Computed values

## Mn2GeO4 (#122)
hybrid DFT (HSE06) results
E_f: -1.9 eV atom⁻¹

## Hf2Ni2GeTe5 (#166)
r2SCAN+rVV10 results
E_f: -0.6 eV atom⁻¹